First-principles data

HfZr<sub>2</sub>Co<sub>3</sub>Zn<sub>3</sub>In<sub>3</sub> (Imm2, no. 44), (001) plane strained biaxially by +1.5%, remaining dimensions unchanged by PET-MAD-S 1.6 (machine-learned potential) (remark: without LO-TO splitting) → highest zone-center phonon frequency 217 cm⁻¹
Sr3InO (Pm-3m), +2% biaxial strain in the (001) plane, other dimensions held by HSE03 (remark: without LO-TO splitting) → highest zone-center phonon frequency 218 cm⁻¹
Cu2HgIn2Se5 (Cm) by MACE-MPA-0+D3(BJ) (machine-learned potential) (remark: without LO-TO splitting) → highest zone-center phonon frequency 220 cm⁻¹
Pt4Si3Ge (Pm), -1% uniaxial strain along [001] by r²SCAN (remark: without LO-TO splitting) → highest zone-center phonon frequency 405 cm⁻¹
TaW<sub>3</sub> (Immm, no. 71), biaxially strained by -2% in the (001) plane by PBEsol (remark: without LO-TO splitting) → highest zone-center phonon frequency 233 cm⁻¹
half-Heusler ScRhTe, (001) plane strained biaxially by +2.25%, remaining dimensions unchanged by PET-MAD-S 1.6+D3(BJ) (machine-learned potential) (remark: without LO-TO splitting) → highest zone-center phonon frequency 215 cm⁻¹
Rb<sub>2</sub>PdOSe (Imm2, no. 44) by r²SCAN (remark: without LO-TO splitting) → highest zone-center phonon frequency 417 cm⁻¹
HgCdSn<sub>2</sub>Sb<sub>4</sub> (I-4, no. 82) by r²SCAN (remark: without LO-TO splitting) → highest zone-center phonon frequency 178 cm⁻¹
TaPd (P4/nmm) by PBEsol (remark: without LO-TO splitting) → highest zone-center phonon frequency 196 cm⁻¹
Na<sub>4</sub>IrO<sub>4</sub> (C2/m, no. 12) by PBEsol (remark: without LO-TO splitting) → highest zone-center phonon frequency 740 cm⁻¹
La<sub>2</sub>AsTe (P4/mmm, no. 123) by HSE06 (remark: without LO-TO splitting) → highest zone-center phonon frequency 174 cm⁻¹
MgPtPd2 (P4/mmm), +2% biaxial strain in the (001) plane by PET-OMat-S (machine-learned potential) (remark: without LO-TO splitting) → highest zone-center phonon frequency 256 cm⁻¹